Simulation summary

Q: What does r2SCAN+U give for TiWO5 (P4/n, No. 85)?
A: The theoretical least direct gap is 3.20 eV and the theoretical band gap with spin-orbit coupling is 3.11 eV.